{"formula": "ramsdellite MnO2", "sg": "Pnma", "xc": "r2SCAN+U", "calculated minimum direct energy gap [eV]": 1.85, "experiment": "MnO2 (β, P42/mnm): band gap 0.26 eV"}
{"formula": "LaGd4Y3O8Te2F4", "sg": "P4mm", "xc": "HSE", "calculated minimum direct energy gap [eV]": 2.43}